{"compound": "iron boride FeB", "space_group": "Pnma", "system": "(010) biaxial strain, ε = -2%", "method": "PBEsol", "remark": "doubtful", "energy relative to the unstrained cell [meV/atom]": 6.484}
{"compound": "orthorhombic tridymite (SiO2)", "space_group": "C222_1", "system": "(100) biaxial strain, ε = -1.6%", "method": "non-SCC DFTB (tight binding)", "energy relative to the unstrained cell [meV/atom]": 2.151, "mean in-plane stress, positive in tension [GPa]": -1.580}